First-principles data

compound; system; theory; remark; result
α-cristobalite SiO₂(101) slab with 4.9 single Si–OH groups per square nanometer of surface; "reaction O-Sn(NMe2)2(OH)* + H2O → O-Sn(NMe2)(OH)2* + HNMe2 (co-reactant's ligand exchange; following O-H* + Sn(NMe2)4 → O-Sn(NMe2)3* + HNMe2 and then O-Sn(NMe2)3* + H2O → O-Sn(NMe2)2(OH)* + HNMe2; the grafted Sn is bonded to one O of the surface), in-plane supercell area of 1.63 nm²"; transition-state theory on HSE06-D3(BJ)//r2SCAN+rVV10; "r2SCAN+rVV10 missed its lab check on barriers; the products lie above the transition state"; "log10(k/s⁻¹) from the adsorbed state at 300 °C 8.7; log10(k/s⁻¹) from the adsorbed state at 400 °C 9.2"
Ge(100)-(2×1), with one H on each dimer atom; etch step (*Ge)2(*GeH)GeF + HCl(g) → (*Ge)2GeClF + *GeH2 (HCl breaking the Ge-Ge dimer bond), 1.28 nm² cell; transition-state theory on rev-vdW-DF2//r2SCAN+rVV10; r2SCAN+rVV10 missed its lab check on barriers; "log10(k/s⁻¹) for barrier crossing from the adsorbed state at 25 °C -8.0; log10(k/s⁻¹) for barrier crossing from the adsorbed state at 250 °C 1.0; log10(k/s⁻¹) for barrier crossing from the adsorbed state at 600 °C 5.7"
OH/NH-terminated β-Si₃N₄(0001) (6.0 OH/nm², 6.0 NH/nm²); "etch step (*N)Si(OH)3 + H2O(g) + H2O(g) → *NH + H2O(g) + Si(OH)4(g) (H2O breaking the last Si-N back bond, with a second H2O as the proton's relay; once the site has reacted with 2 H2O), simulation cell of 1.50 nm²"; transition-state theory on rev-vdW-DF2//r2SCAN+rVV10; "r2SCAN+rVV10 missed its lab check on barriers; a higher saddle may lie on the way; the reference surface relaxed to a lower form; the surface is metastable, as it has a lower form"; "log10(k/s⁻¹) for barrier crossing from the adsorbed state at 25 °C -17.8; log10(k/s⁻¹) for barrier crossing from the adsorbed state at 250 °C -5.8; log10(k/s⁻¹) for barrier crossing from the adsorbed state at 600 °C 0.5"
silicon (100) surface in the 2×1 reconstruction with one iodine atom at each end of every dimer; etch step (*Si)2(*SiI)SiI + H2O(g) + H2O(g) → (*Si)2(*SiI)Si(OH) + HI(g) + H2O(g) (H2O replacing I, with a second H2O as the proton's relay), simulation cell of 1.18 nm²; transition-state theory on HSE06-D3(BJ)//r2SCAN+rVV10 with a CCSD(T) cluster correction; "r2SCAN+rVV10 missed its lab check on barriers; a higher saddle may lie on the way; includes the strain of a crowded layer"; "log10(k/s⁻¹) for barrier crossing from the adsorbed state at 25 °C -13.1; log10(k/s⁻¹) for barrier crossing from the adsorbed state at 250 °C -4.2; log10(k/s⁻¹) for barrier crossing from the adsorbed state at 600 °C 0.5"